DFT results

Mg14MnY [P-6m2]
functional: r2SCAN+SOC
MAE density: 0.0032 MJ/m³
magnetic anisotropy energy (MAE): 0.0074 meV per magnetic atom

CsK2O [P-1]
functional: r2SCAN+rVV10
magnetic moment per atom: 0.00 μB/atom

B4IrLa2Ru4 [Fmmm]
functional: r²SCAN
magnitude of CQ(Ir): 415 MHz
highest Ir NQR frequency: 236 MHz
quadrupole asymmetry parameter for boron: 0.28

CGeTiV [P6_3mc]
functional: r2SCAN+SOC
MAE density: 0.038 MJ/m³
magnetic anisotropy energy (MAE): 0.012 meV per magnetic atom